Simulation summary

Q: What does PBEsol give for the band of the antisymmetric Si-C stretch of CH3 bonded to Si (mixed with the motion of the slab's own bonds; rock of CH3 bonded to Si; 2 modes per cell) at the reacting site before the step O-SiMe3* + AlMe3 → O-AlMe2* + SiMe4 (earlier: SiMe3(NMe2) binds at O-H and loses NMe2 as HNMe2) on α-cristobalite SiO2(101) slab bearing 4.9 single silanols (≡Si-OH) per square nanometer of surface (1.6 nm² cell) (remark: not checked against measurements; less sure, as it couples to atoms that were held; rough, from few k-points)?
A: The infrared intensity (per cell, summed over both in-plane directions) is 260 km/mol.